Ni$_{21}$Ge$_{2}$B$_{6}$ (Fm$\bar{3}$m) was studied in DFT (r2SCAN), where its ρ equals 8.59 g/cc, its energy above the convex hull of competing phases equals -5 meV/atom, its cohesive energy of the solid equals 5.18 eV/atom and its total DOS at the Fermi energy equals 0.56 per eV per atom.

Within DFT (r2SCAN), Al$_{3}$TlTe$_{6}$ (Pm) is found to have a ρ of 3.83 g/cc and a cohesive energy of the solid of 3.00 eV/atom.

Within DFT (r2SCAN), Ga$_{9}$Pd$_{2}$Lu$_{3}$ (Immm) is found to have a net magnetic moment μ of 0.0 μB per atom.

Within DFT (r2SCAN), BiYAg$_{2}$S$_{4}$ (Imma) is found to have a ρ of 6.04 g/cc and a cohesive energy of the solid of 3.91 eV/atom.

Fe2Ge2Se7 (C2) was studied in DFT (r2SCAN), where its ρ equals 4.65 g/cc and its cohesive energy of the solid equals 3.44 eV/atom.

Within hybrid DFT (HSE06), Y2Cu2CdTe5 (R3m) is found to have a calculated E$_{g}$^dir of 1.80 eV.

Within the study of doping limits (r2SCAN, against HSE06's band edges), lithium metagermanate (Li$_{2}$GeO$_{3}$) (C2/m) is found to have a p-type dopability limit above the valence band edge of 1.45 eV and an n-type doping limit (E$_{CBM}$ − E$_{F}$) of 1.78 eV.

BaSnB$_{2}$O$_{6}$ (R$\bar{3}$c) was studied in DFT (r2SCAN), where its formation energy equals -2.6 eV/atom.

Cs$_{5}$O$_{2}$F$_{5}$ (C2/m) was studied in HSE06+D3, where its maximum local moment m$_{max}$ equals 0.55 Bohr magnetons, its saturation magnetisation μ_0M_s equals 0.07 T and its energy advantage of parallel spin alignment over the best alternative arrangement equals 0.0 meV per magnetic atom.

Sb$_{3}$S$_{2}$Cl$_{5}$ (I$\bar{4}$3m) was studied in hybrid DFT (HSE06), where its calculated E$_{g}$^dir equals 2.94 eV.

Within vdW-DF-cx, LiGeN (P3m1) is found to have a formation energy of -0.4 eV/atom.

CuInTe2 (I-42d) was studied in hybrid DFT (HSE06), where its calculated E$_{g}$^dir equals 1.04 eV, its bandgap calculated with spin–orbit coupling (SOC) equals 0.78 eV and its ρ equals 5.89 g/cc. In experiments on it, the band gap is 0.95 eV (chalcopyrite, 298 K), the band gap is 1.01 eV (chalcopyrite) and the density is 6.1 g/cm³ (chalcopyrite).

CoNiTl$_{2}$Cl$_{6}$ (Pmc2$_{1}$) was studied in r2SCAN+U+rVV10, where its net magnetic moment μ equals 0.0 μB per atom.

Within r2SCAN+U, CoRbO$_{2}$ (C222) is found to have a calculated E$_{g}$ of 1.3 eV.

Within r2SCANh, Cu$_{3}$Ag$_{5}$S$_{4}$ (C2/m) is found to have a formation energy of -0.2 eV/atom.

Within DFT (r2SCAN), Sm5CuBi3 (Pnma) is found to have a mean atomic volume of 30 Å3/atom.

GaCsS$_{2}$-mC16 was studied in DFT (r2SCAN), where its net magnetic moment μ equals 0.0 μB per atom.

Within DFT (r2SCAN), TlK$_{2}$ClF$_{4}$ (P4/mmm) is found to have a formation energy of -2.3 eV/atom.

Tl2Ca(CO3)2 (P-6m2) was studied in optB86b-vdW, where its mean atomic volume equals 19 Å3/atom.

CuLi$_{4}$NBr$_{2}$ (Immm) was studied in DFT (r2SCAN), where its bulk modulus equals 37 GPa.

Within hybrid DFT (HSE06), LiYTe2 (C2/m) is found to have a calculated E$_{g}$ of 1.9 eV.

PbTl$_{2}$F$_{6}$ (P$\bar{3}$m1) was studied in hybrid DFT (HSE06), where its formation energy equals -2.0 eV/atom.

TcBaSi (P4/nmm) was studied in optB86b-vdW, where its mean atomic volume equals 24 Å3/atom.

Within r2SCAN+U, Ga$_{4}$AuPd$_{3}$Eu$_{2}$ (P$\bar{4}$m2) is found to have a ΔE(2+ → 3+) of 0.70 eV per ion and a volume contraction on going from the divalent to the trivalent state of 6.1 %.

Li5Sn (Cmcm) was studied in DFT (r2SCAN), where its formation energy equals -0.3 eV/atom.

PtNaSi (P2$_{1}$3) was studied in DFT (r2SCAN), where its net magnetic moment μ equals 0.0 μB per atom.

YCr4Ti3O12 (R-3) was studied in r2SCAN+U, where its net magnetic moment μ equals 0.8 μB per atom.

Be$_{2}$AcF$_{7}$ (R$\bar{3}$) was studied in r2SCAN+rVV10, where its mean atomic volume equals 12 Å3/atom.

Within DFT (r2SCAN), BaRuH8 (I422) is found to have a calculated E$_{g}$^dir of 3.59 eV.

Within r2SCAN+U, CrLiF$_{4}$ (I4$_{1}$md) is found to have a ρ of 3.59 g/cc and an energy above the convex hull of competing phases of -6 meV/atom.

LaScB$_{2}$O$_{6}$ (R$\bar{3}$c) was studied in DFT (PBE), where its net magnetic moment μ equals 0.0 μB per atom.

KBa2Cu3As3 (P-62m) was studied in r2SCAN+rVV10, where its shear modulus equals 33 GPa and its E equals 83 GPa.